{"compound": "non-crystalline InGaZnO4 formed by cooling at 3 kelvin per picosecond", "system": "Zn atom (bonded to 4 O at 1.93 to 2.13 Å), undefected host, quenched structure no. 1", "method": "HSE06 on r2SCAN geometries", "remark": "such values missed their lab check; a learned potential made the glass", "quadrupole coupling C_Q of ⁶⁷Zn [MHz]": 27.8}